{"compound": "YMo2", "space_group": "Fd-3m", "method": "r²SCAN", "compression modulus [GPa]": 147}
{"compound": "Cs2NaCoF6", "space_group": "C2/m", "method": "r2SCAN+U", "compression modulus [GPa]": 39}